First-principles data

crystal	symmetry	case	functional	remark	substitutional energy [eV]
ordered Hf₀.₂₅Zr₀.₂₅Ti₀.₅S₂	-	Sn_{Ti} in a sheet, 1 out of 6	PBEsol	-	3.20
Mn2Ni5Si	Pbam	Mo substituting for Mn, 1 in 8	BEEF-vdW	doubtful: it includes the strain energy of another functional's geometry	1.25
Cu2CdSnS2Se2	Fmm2	Te substituting for Se, 1 in 8	r²SCAN	-	0.58
TiCoAl	P63/mmc	Ga substituting for Al (site 1 of 2), 1 in 12	r2SCAN+rVV10	-	0.08
monoclinic LaO₄V	No. 14	As_{O} (site 1 of 4), 1 out of 16	LDA	doubtful: it includes the strain energy of another functional's geometry	7.04
tetragonal La₂NiY	No. 99	Fe_{Ni}, 1 out of 8	SevenNet-l3i5 (machine-learned potential)	-	0.64
Bi4Sb2S2Te7	P1	Cd substituting for Bi (site 3 of 4), 1 in 8	vdW-DF-cx	doubtful: it includes the strain energy of another functional's geometry	0.36
tetragonal AlRh₄TiZn₂	No. 123	Ta_{Ti}, 1 out of 4	HSE06	-	0.50